Simulation summary

formula; symmetry; case; theory; density of electronic states g(E) within roughly 0.2 eV on either side of the Fermi level [states/eV per atom]
tetragonal ruthenium palladium arsenide (RuPdAs); P4/nmm; -; SOGGA11; 1.088
hexagonal Zr3In3Al2 intermetallic; P-62m; same cell size and shape as Ti3In3Al2; LDA (VWN); 0.612